Computed values

formula  space group  measured  method  remark  result
InAu7O4  #12  -  r2SCAN meta-GGA  -  shear modulus (Hill average) 4.80 GPa; Young's modulus (Hill average) 14.11 GPa; Poisson's ratio (Hill average) 0.471; longitudinal speed of sound in a polycrystal 2.734 km/s; transverse speed of sound in a polycrystal 0.643 km/s
MgTiO3  Pm-3m  -  WC  -  electron effective mass 0.32 m_e
cubic TlI  #221  zone-centre TO phonon 52 cm⁻¹ (CsCl type)  DFT (PBEsol)  without LO-TO splitting  highest zone-center phonon 33 cm-1
Cs2CuBiCl6  #123  -  DFT (PBE)  -  volume 31.5 Å³/atom